First-principles data

## surface reaction RuHOF3_ads → RuOF3_ads + H_ads on single-crystal Ru(0001)
optB88-vdW//rev-vdW-DF2 results
remark: this method puts whole depositions too far uphill
reaction energy for separately adsorbed reactants and products: -0.44 eV

## surface reaction CCHCHCHCO_ads → CCHCHCHC_ads + O_ads on single-crystal Rh(111)
rev-vdW-DF2 results
remark: not checked against measurements
reaction energy for separately adsorbed reactants and products: -0.28 eV

## the reaction Ni(CH2CHCH2)2* + H* → Ni(CH2CHCH2)* + CH3CHCH2* on Ni-terminated δ-Ni2Si(100) (axes b < a < c)
r2SCAN+rVV10//rev-vdW-DF2 results
remark: this method puts whole depositions too far uphill
reaction energy for separately adsorbed reactants and products: -0.76 eV

## bond scission of adsorbed Ta(C2H4)(CH3)3Cl that gives Ta(CH3)3Cl* and C2H4* on the Al-terminated (110) surface of Al3Ta
RPBE//rev-vdW-DF2 results
remark: this method puts whole depositions too far uphill
reaction energy for separately adsorbed reactants and products: -0.72 eV

## reaction Ni(tmeda)* → Ni(CH3N(CH2)CH2CH2N(CH3)CH3)* + H* on Al/Ni-terminated NiAl(110), tmeda: tetramethylethylenediamine
rev-vdW-DF2 results
remark: this method puts whole depositions too far uphill
reaction energy for separately adsorbed reactants and products: 0.43 eV

## WF2(a) + H(a) → WF(a) + HF(a) on tetragonal WSi2(112) (Si-terminated)
r2SCAN+rVV10//rev-vdW-DF2 results
remark: this method puts whole depositions too far uphill
reaction energy for separately adsorbed reactants and products: 0.87 eV

## the reaction CH3OH* → CH3O* + H* on Mo(321)
rev-vdW-DF2 results
remark: not checked against measurements
reaction energy for separately adsorbed reactants and products: -1.73 eV

## methylated a-SiO2 (SiOCH model) with 2.8 Si-CH3 and 1.4 OH per nm², reaction tBuCOOH → C5H10O2(CH3)* (in which the surface's Si-C bond parts, with what it took from the surface in brackets; tBuCOOH = pivalic acid), 1.45 nm² cell
HSE06-D3(BJ)//r2SCAN+rVV10 results
remark: not checked against measurements; one patch of a glass that a learned potential made; the slab may have a lower form
adsorbed-product state energy with respect to the isolated reactants: -0.83 eV

## CCHCHCHC* dissociation into CHCHCHC* and C* on the Si-terminated Mo3Si(110) surface
rev-vdW-DF2 results
remark: not checked against measurements
reaction energy for separately adsorbed reactants and products: 0.72 eV

## pristine Cu(111), reaction AlH3(NMe3) → AlH3* + NMe3* (AlH3(NMe3) = trihydrido(trimethylamine)aluminium), 0.88 nm² cell
rev-vdW-DF2//r2SCAN+rVV10 results
remark: not checked against measurements
reaction energy with the products still adsorbed and the surface annealed, referenced to the separated reactants: -1.19 eV

## the reaction H2* → 2 H* on Si-terminated tetragonal MoSi2(112)
RPBE//rev-vdW-DF2 results
remark: not checked against measurements
reaction energy for separately adsorbed reactants and products: -0.97 eV

## surface reaction NH3* + F* → NH2* + HF* on the Al-terminated Al3Ti(110) surface
optB88-vdW//rev-vdW-DF2 results
remark: not checked against measurements
reaction energy for separately adsorbed reactants and products: 1.04 eV

## amorphous MoO3 with an OH density of 4.1 nm⁻², as a model of native Mo oxide, reaction C3H9OSi* + H* → C3H10OSi at a full inhibitor layer of (dimethylamino)trimethylsilane (bound by SiMe3(NMe2) + H* → SiC3H9* + C2H7N; 2.7 per nm²), 1.46 nm² cell
r2SCAN+rVV10 results
remark: this method missed its lab check on layers' densities and losses; one patch of a glass that a learned potential made
reaction energy to the adsorbed products: 0.56 eV
E_rxn, separated final state: 1.15 eV
desorption energy of the gaseous by-product: 0.59 eV

## reaction Al(C2H5)(Cp)* → Al(Cp)* + C2H5* on Al-terminated RuAl(100)
rev-vdW-DF2 results
remark: this method puts whole depositions too far uphill
reaction energy for separately adsorbed reactants and products: 0.44 eV

## bare TiN(100), reaction Ru(EtCp)2 → C14H17Ru* + H* (by C-H scission, on the surface's metal atoms; Ru(EtCp)2 = bis(ethylcyclopentadienyl)ruthenium) at a full inhibitor layer of 1,3-dimethylimidazol-2-ylidene (bound by IMe → C5H7N2* + ½ H2; 3.4 per nm²), less one molecule per cell,, 1.78 nm² cell
optB88-vdW//r2SCAN+rVV10 results
remark: not checked against measurements; other bonds change too
adsorbed-product state energy with respect to the isolated reactants: 0.02 eV

## the reaction CH3CH* → CH2CH* + H* on Si-terminated IrSi(011) (axes b < a < c)
optB88-vdW//rev-vdW-DF2 results
remark: not checked against measurements
reaction energy for separately adsorbed reactants and products: 0.20 eV

## amorphous SiBCN with 8% H (modelled as Si28B24N54C8H10), reaction B-N + H2O → B-OH + H-N of one molecule with one B-N bond, at one 1.45 Å bond picked for a low transition state, with the attacked B bonded to 3 N, and the leaving N to 1 H and 2 B at angles of 104° and 118° to the bond
r2SCAN on r2SCAN+rVV10 geometries results
remark: the same calculation in r2SCAN+rVV10 missed its lab check on reaction energies; the glass is a bond-switching model; this glass's gap and easiest reactions may be those of defects; the attacked bond doesn't fully break
reaction energy relative to the gas-phase molecule and the pristine glass (negative = exothermic): -1.93 eV

## reaction Al(dmap)(CH3)* → Al(CH3)* + dmap* on Ni(111), dmap: 1-dimethylamino-2-propoxide
r2SCAN+rVV10//rev-vdW-DF2 results
remark: this method puts whole depositions too far uphill
reaction energy for separately adsorbed reactants and products: 0.10 eV

## elementary step CH3NCH2* → CH3NCH* + H* at the Al/Ir-terminated (110) surface of IrAl
rev-vdW-DF2 results
remark: not checked against measurements
reaction energy for separately adsorbed reactants and products: -0.35 eV

## the reaction CFO* → CO* + F* on Ir(211)
RPBE//rev-vdW-DF2 results
remark: not checked against measurements
reaction energy for separately adsorbed reactants and products: -1.10 eV

## a-TiO2 slab with 4.1 surface OH per nm², reaction [C5H7O2]* + HfCl4 → Cl* + [C5H7O2]HfCl3* at a full inhibitor layer of acetylacetone (enol) (bound by Hacac + OH* → C5H7O2* + H2O; 2.0 per nm²), less one molecule per cell,, 1.46 nm² cell
r2SCAN+rVV10 results
remark: not checked against measurements; one patch of a glass that a learned potential made
adsorbed-product state energy with respect to the isolated reactants: -1.20 eV

## reaction Ta(N(CH3)2)2* → Ta(CH3NCH2)(N(CH3)2)* + H* on Si-terminated TaSi2(10-12)
optB88-vdW//rev-vdW-DF2 results
remark: this method puts whole depositions too far uphill
reaction energy for separately adsorbed reactants and products: 0.10 eV

## amorphous Si3N4 bearing 4.3 fluorine atoms and 4.3 NH groups per square nanometer, reaction N-H* + SiMe3(NMe2) → N-SiMe3* + HNMe2 (SiMe3(NMe2) = (dimethylamino)trimethylsilane), 1.16 nm² cell
ωB97M-V//r2SCAN+rVV10 results
remark: not checked against measurements; its edge-sharing tetrahedra may be unusually reactive; one patch of a glass that a learned potential made; the slab has a lower form
adsorbed-product state energy with respect to the isolated reactants: -1.04 eV
reaction energy from the separated reactants to the separated products: -0.55 eV
desorption energy of the gaseous by-product: 0.49 eV

## SiH2F2(a) → SiHF2(a) + H(a) on the Si-terminated (111) face of CoSi2
optB88-vdW//rev-vdW-DF2 results
remark: not checked against measurements
reaction energy for separately adsorbed reactants and products: -0.83 eV

## surface reaction WF3_ads → WF2_ads + F_ads on single-crystal W(110)
RPBE//rev-vdW-DF2 results
remark: this method puts whole depositions too far uphill
reaction energy for separately adsorbed reactants and products: 0.12 eV

## amorphous Ta2O5 with 4.7 OH per nm², reaction O-H* + HfCl4 → O-HfCl3* + HCl, 1.27 nm² cell
ωB97M-V//r2SCAN+rVV10 results
remark: not checked against measurements; one patch of a glass that a learned potential made; the slab has a lower form
adsorbed-product state energy with respect to the isolated reactants: -1.86 eV

## the reaction Zr(CH2)* → Zr* + CH2* on Si-terminated ZrSi2(021) (axes c < a < b)
optB88-vdW//rev-vdW-DF2 results
remark: this method puts whole depositions too far uphill
reaction energy for separately adsorbed reactants and products: -0.11 eV

## hydroxylated monoclinic ZrO2(-111) with 4.5 bridging OH/nm², reaction OH* + CF3COOH → O2CCF3* + H2O (surface group's replacement), 1.33 nm² cell
RPBE//r2SCAN+rVV10 results
remark: not checked against measurements
E_rxn at the most stable site found (separated products vs. separated reactants): -0.86 eV

## CNH* dissociation to CN* and H* on the Mo/N termination of β-Mo2N(001)
RPBE//rev-vdW-DF2 results
remark: not checked against measurements; the program warned about an electronic state
reaction energy for separately adsorbed reactants and products: -0.19 eV

## amorphous InGaZnO4 with an areal OH density of 6.9 groups/nm², reaction O-H* + O-Mg(C5H5)* → (O)2Mg* + CpH (later ligand exchange; following O-H* + MgCp2 → O-Mg(C5H5)* + CpH; the grafted Mg is bonded to one O and one OH of the surface), 1.16 nm² cell
RPBE//r2SCAN+rVV10 results
remark: not checked against measurements; one patch of a glass that a learned potential made
overall reaction energy to separated products, best site found: 0.02 eV

## Si(110), with one H on each top Si atom, reaction AsH3 → AsH2* + H* (opening one of the surface's Si-Si bonds), 1.25 nm² cell
ωB97M-V//r2SCAN+rVV10 with a CCSD(T) cluster correction results
remark: not checked against measurements
adsorbed-product state energy with respect to the isolated reactants: 0.10 eV

## SiH4(ad) + Cl(ad) → SiH3(ad) + HCl(ad) on TiSi2(021) (C49 phase, Si termination, a < c < b)
RPBE//rev-vdW-DF2 results
remark: not checked against measurements
reaction energy for separately adsorbed reactants and products: 0.27 eV